{"compound": "diamond (carbon)", "system": "Nᵢ center, charge state +1", "method": "DFT-HSE06", "remark": "from a small supercell, whose images affect the defect strongly", "on-site force constant of N along the softest direction [eV/Å²]": 9.3, "intermediate principal value of the onsite force-constant tensor Φ_ii of the nitrogen atom [eV/Å²]": 66.5, "largest eigenvalue of the on-site force-constant matrix of N [eV/Å²]": 112}